LAK on r2SCAN geometries predicts that GaSb (F-43m) with Be on 1.56% of the Ga sites (2.7×10²⁰ cm⁻³) (periodic array of neutral dopants, at the undoped r2SCAN+rVV10 lattice, no spin-orbit coupling) (remark: not checked against measurements) has a cell volume times rms matrix element of the dopant potential between valence states separated by 0.45 Å⁻¹ and lying 0.22 eV from the band edge of 26 eV Å³.
r2SCAN ΔSCF on r2SCAN+rVV10 geometries predicts that a C atom (in C4H13HfO4; bonded to 3 H and O; C-O 1.40 Å; one of 3 alike) of reacted Hf(OMe)4 (turned into C4H13HfO4 (with H from the slab, on O)) on a-SiO₂ terminated by OSi(CH3)3 (2.1 nm⁻²) and OH (2.1 nm⁻²) (coverage = 0.69/nm2) (remark: its lab check passed, but had no case like this; one small patch, and a learned potential made the glass; the surface is metastable, as it has a lower form; other products may be lower) has a binding energy Eb of the carbon 1s level with respect to the vacuum level of the surface without adsorbates (calibrated to one measured line) of 290.63 eV.
DD-RSH-CAM predicts that Li on the Sc site (Li_Sc) in cubic scandium oxide (space group Ia3̄, #206) (Wyckoff 8a site, 6-fold coordinated by O, mean neighbour distance 2.12 Å) (remark: this charge state isn't settled) has a dNN(Li–O) at q = +4 of 1.83 Å and an off-center distance of the Li dopant, charge state +4 of 1.01 Å.
PBEsol gives the band of the rock of CH3 bonded to Pt (6 modes per cell) at the reacting site after the step Pt(MeCp)Me3 → C9H15Pt* + H* (Pt(MeCp)Me3 dissociates at a C-H bond of the ring's methyl) on bare Ru(0001) surface (cell covering 1.0 square nanometres) (remark: not checked against measurements; the product may have lower forms) an infrared band strength per cell for out-of-plane polarisation of 10 km/mol.
r2SCAN molecular dynamics gives one impact of a neutral 25 eV Xe atom on Si(100)-(2×1):H with one H per dimer Si atom (normal incidence, b = 1.92 Å and 0.14 Å to Si atoms at 1.2 Å and 2.5 Å below the top respectively, Ts = 0 K, depth counted from the highest atom of the host, positive below) (remark: one trajectory, not a mean) an E_kin,slab(t = 63.9 fs) of 1.41 eV, an E_kin,slab(t = 68.3 fs) of 2.39 eV, an E_kin,slab(t = 162.4 fs) of 3.89 eV, an E_kin,slab(t = 279 fs) of 6.32 eV, an E_kin,slab(t = 404.4 fs) of 4.48 eV and an E_kin,slab(t = 571.6 fs) of 2.78 eV.
TASK on r2SCAN+rVV10 geometries gives a shorted capacitor of wurtzite Al0.67Sc0.33N (0001) between Mo(110) electrodes (8 cation planes thick, ordered alloy with zigzag chains of the rarer cation, bcc Mo strained to fit the film, abrupt single-domain model, with Nb in place of the metal of the electrode's first plane at its top interface, polarized toward the top interface) (remark: the same calculation in HSE06 missed its lab check) a conduction-band offset from the electrode Fermi level (P away from the interface) of 1.38 eV, an n-type Schottky barrier with polarisation pointing towards the interface of 1.71 eV, a hole Schottky barrier height with polarization pointing away from the interface of 2.60 eV and a hole injection barrier at the electrode to which the polarization points of 2.27 eV.
r2SCAN ΔSCF on r2SCAN+rVV10 geometries gives an N atom (bonded to 2 C, and to Zn of the surface) of intact adsorbed pyridine on ZnO(0001) (wurtzite, hydroxylated, 5.6 bridging OH/nm²) (coverage = 0.92/nm2) (remark: not checked against measurements; the slab has an unscreened polarization field; a bond of the surface opens) an initial-state part of the N 1s shift (relative to N bonded to 2 C in gaseous pyridine) of 0.91 eV.
B3LYP-D4/C-PCM predicts that the second saddle point along the path for aqueous-phase Si–N cleavage by OH⁻ in a SiF₃–NHSi(NH₂)₃ cluster representing silicon nitride (3 further explicit waters, etchant at 1 mol/L, associative path; at this point: H transfer) has a Si-N bond distance (bond to the leaving group) of 1.895 Å and an abs(ν_imag) of 928 cm^-1.
ωB97X-D3(BJ) predicts that an intermediate of the gas-phase ligand exchange Cu(hfac)(cod) + BH3 → CuH(cod) + BH2OC(CF3)(CHC(CF3)(O)) (singlet, with both the old and the new bonds; cod: 1,5-cyclooctadiene, hfac: hexafluoroacetylacetonate) has a B–O distance (bond formed in the reaction) of 1.54 Å and a Mayer bond order for the boron–oxygen bond established in the course of the reaction of 0.74.
r2SCAN+rVV10//rev-vdW-DF2 predicts that CH on O-precovered Ir(211) (5.5 O/nm²) (1.09 nm² of surface per periodic cell) (remark: the same calculation in rev-vdW-DF2 missed its lab check on clean surfaces) has a reaction energy of formation from gaseous CH₄ and gaseous H₂ of 0.68 eV and a ΔΔE_ads vs. clean surface (positive = weaker binding) of 0.23 eV.
r2SCAN ΔSCF on r2SCAN+rVV10 geometries gives a C atom (in C5O5W; bonded to O and W, and to Pt of the surface; one of 3 alike) of the adsorbed product of the step W(CO)6 → W(CO)5* + CO* on pristine Pt(111) (coverage = 0.94/nm2) (remark: its lab check passed, but had no case like this; the program warned about the relaxation's electronic state; the product may have lower forms) a binding energy of the C 1s photoemission line (zero at the Fermi level, calibrated using one measured line) of 285.43 eV.
DD-r2SCAN gives B on C's site next to Mg on Si's site in 4H-SiC (space group P63mc) (on the hexagonal site of Si and the quasi-cubic site of C, net spin 2 μB at charge +1 and 1 μB at charge 0, in a metastable form at charge +1) (remark: one charge is never the lowest (negative U); such values missed their lab check) a PL band width W(0 K) for electron capture by the +1 state of 0.38 eV.